1. low-density a-InGaZnO$_4$ (ρ = 4.75 g/cm³), O atom (neighbours Ga at 1.90 Å (which has 4 O), In at 2.02 Å (4 O), In at 2.07 Å (5 O)), pristine, quenched model 8, 1 eV broadening, energies calibrated against the measured ZnO peak: r2SCAN with half a core hole (remark: not checked against measurements; a learned potential made the glass) peak cross-section of the O K-edge absorption (1st of 4 peaks) 0.87 Mb, peak cross-section of the O K-edge absorption (2nd of 4 peaks) 1.16 Mb, peak cross-section of the O K-edge absorption (3rd of 4 peaks) 0.57 Mb, peak cross-section of the O K-edge absorption (4th of 4 peaks) 0.56 Mb